Calculations on the barium lead zirconium oxide BaPbZr<sub>2</sub>O<sub>6</sub> in P4/mmm, No. 123 with GGA-PBE (remark: doubtful) yield a mean electron effective mass of 0.90 m_e.
Calculations on the yttrium scandium aluminum oxide YScAl<sub>2</sub>O<sub>6</sub> in I-42m, No. 121 with r²SCAN yield a mean electron effective mass of 1.06 m_e.
Calculations on the barium calcium tungsten oxide Ba<sub>2</sub>CaWO<sub>6</sub> in I4/m, No. 87 (-1.5% (110) biaxial strain) with GGA-PBEsol yield a mean electron effective mass of 0.80 m_e.
With DFT-LDA, we obtain for a freestanding sheet of lead mercury selenide PbHgSe<sub>2</sub> (+0.75% in-plane biaxial strain) a mean electron effective mass of 0.05 m_e.
With optB88-vdW, we obtain for Ge<sub>3</sub>Hf<sub>3</sub>N<sub>8</sub> in Pm, No. 6 (remark: doubtful) a mean electron effective mass of 0.42 m_e.
With r²SCAN, we obtain for HgZnGa4S8 in C2 (at 3 GPa) a mean electron effective mass of 0.22 m_e.
Calculations on wurtzite MgO in P6<sub>3</sub>mc, No. 186 (at 4.5 gigapascals) with WC yield a mean electron effective mass of 0.36 m_e.
Calculations on the sodium thallium chloride NaTlCl<sub>3</sub> in Fm-3m, No. 225 with GGA-PBEsol yield a mean electron effective mass of 0.23 m_e.
With GLLB-SC, we obtain for chalcopyrite ZnSnP<sub>2</sub> in I-42d, No. 122 a mean electron effective mass of 0.10 m_e.
Calculations on the magnesium lead titanium oxide MgPbTi<sub>2</sub>O<sub>6</sub> in I4mm, No. 107 with PBE+U (remark: doubtful) yield a mean electron effective mass of 1.21 m_e.
With r²SCAN, we obtain for the tin tungsten oxide SnWO<sub>5</sub> in I4mm, No. 107 a mean electron effective mass of 1.34 m_e.
Calculations on pyrochlore AgTaO3 in Fd-3m (+1.2% biaxial strain in the (110) plane) with r²SCAN yield a mean electron effective mass of 0.45 m_e.